Calculated properties

Compound; Space group; System; Functional; Remark; Lower limit of the stable charge states [e]
m-O2Zr; -; Ru atom occupying a Zr lattice site (RuZr); DD-RSH-CAM; a further charge may be stable; -4
2H-MoSe2; P6_3/mmc; Zn atom occupying a Mo lattice site (ZnMo); DD-RSH-CAM; -; -2
wurtzite CdSe; P63mc; interstitial Zn; hybrid DFT (HSE06); "a further charge may be stable; a lower state may be missing; this method missed its lab check"; 0.00
bromellite (BeO); -; In atom occupying a Be lattice site (InBe); DD-RSH-CAM; "a charge may not be stable; a further charge may be stable; this method missed its lab check"; -5
AlAs4In3; P-43m; B interstitial (B_{i}), chemically ordered alloy; r²SCAN+rVV10 with HSE06 band edges; a lower state may be missing; 0.00
HfO2; Pca2_1; Ag atom occupying a Hf lattice site (AgHf); DD-RSH-CAM; -; -3
zinc-blende AsGa; F-43m; Al interstitial (Al_{i}); DD-RSH-CAM; "a lower state may be missing; this method missed its lab check"; 0.00
h-BN; P63/mmc; Ni on B's site; r²SCAN+rVV10 with HSE06 band edges; "a charge may not be stable; this method missed its lab check"; -2
corundum-type Ga2O3; -; Cl interstitial (Cl_{i}); DD-RSH-CAM; "a lower state may be missing; the guest may have taken a host atom's site; a further charge may be stable; this method missed its lab check"; -1
β-N4Si3; -; C atom occupying a Si lattice site (CSi); DD-RSH-CAM; -; -2
HfZrO4; P21; N on O's site, an ordered alloy, on the 2a site with 2 Zr + 1 Hf + 1 O neighbours at a mean 2.21 Å; r²SCAN with HSE06 band edges; "a further charge may be stable; this method missed its lab check"; -1
diamond cubic Si; Fd-3m; substitutional Sr impurity (SrSi); DD-RSH-CAM; a charge may not be stable; -2
4H-SiC; P63mc; Ca on C's site, on the 2b site with 4 Si neighbours at a mean 1.88 Å; r²SCAN with HSE06 band edges; "a further charge may be stable; a charge may not be stable"; -2
w-AlN; -; Co interstitial (Co_{i}); DD-RSH-CAM; "a lower state may be missing; a charge may not be stable; a further charge may be stable; this method missed its lab check"; -2
cubic O3Y2; Ia-3; C atom occupying an Y lattice site (CY), substitutional on Wyckoff letter d (multiplicity 24), surrounded by 6 oxygen atoms averaging 2.28 Å away; hybrid DFT (HSE06); "the carriers may be the host's own; a charge may not be stable; this method missed its lab check"; -3
t-Te; -; Mo interstitial (Mo_{i}); DD-RSH-CAM; "a lower state may be missing; this method missed its lab check"; 0.00
quartz (O2Si); P3_221; Bi atom occupying a Si lattice site (BiSi); r²SCAN with HSE06 band edges; "a charge may not be stable; a further charge may be stable; this method missed its lab check"; -3
gamma-InSe; -; Sn atom occupying a Se lattice site (SnSe), at the 3a Wyckoff position with 3 In nearest neighbours, average distance 2.65 Å; hybrid DFT (HSE06); "a further charge may be stable; a charge may not be stable"; -2
CuAu-ordered AlAs2Ga; -; Ru interstitial (Ru_{i}), chemically ordered alloy; r²SCAN with HSE06 band edges; "a lower state may be missing; a charge may not be stable"; -2
rutile O2Sn; -; Gd atom occupying a Sn lattice site (GdSn); hybrid DFT (HSE06); "a lower state may be missing; a further charge may be stable; not checked against measurements"; -1
Al3N4Y; Cm; Co atom occupying an Y lattice site (CoY), chemically ordered alloy; DD-RSH-CAM; this method missed its lab check; -1
N2OSi2; Cmc2_1; Pd interstitial (Pd_{i}); DD-RSH-CAM; "a lower state may be missing; a charge may not be stable; a further charge may be stable; the carriers may be the host's own; this method missed its lab check"; -4
diamond (C); -; substitutional Y impurity (YC); DD-RSH-CAM; this method missed its lab check; -1
Pb2ZrTiO6; R3m; vanadium (V, which isn't a vacancy) on Zr's site; DD-RSH-CAM; "the carriers may be the host's own; a charge may not be stable; this method missed its lab check"; -3